DFT results

DFT (r2SCAN) predicts that BaIrO4 (P-1) has a single-crystal elastic constant C11 of 78.5 GPa, a single-crystal elastic constant C12 of 46.6 GPa, a single-crystal elastic constant C13 of 54.8 GPa, a single-crystal elastic constant C22 of 189 GPa, a single-crystal elastic constant C23 of 51.0 GPa and a single-crystal elastic constant C33 of 87.1 GPa.
r2SCAN+rVV10 gives BaPbMgBr6 (P-31c) a mean Bader atomic volume of barium of 29.0 Å^3, a mean Bader atomic volume of lead of 25.3 Å^3, a mean Bader atomic volume of magnesium of 6.0 Å^3 and a mean Bader atomic volume of bromine of 41.7 Å^3.
r2SCAN+rVV10 shifted to the HSE06 gap gives Na3La3SnS8 (R-3m) a calculated onset–gap separation (E_onset − E_gap) of 0.12 eV, a direct absorption edge (α = 10 μm⁻¹) of 3.98 eV, a direct-transition absorption coefficient α(589 nm) of 1.8 per μm and a limiting efficiency of a 0.5-micrometre-thick solar cell based on the direct absorption spectrum of 21.4 %.
DFT (r2SCAN) predicts that the Mössbauer signal from 119Sn nuclei in Ag9Al2Sn (P4/mmm) has a Sn isomer shift relative to CaSnO3 or SnO2 of 2.09 mm/s, a ΔEQ(Sn) of -0.17 mm/s, a principal EFG component Vzz at the Sn site of 2.08 ×10²¹ V/m² and an electric field gradient asymmetry η at the tin nucleus of 0.00.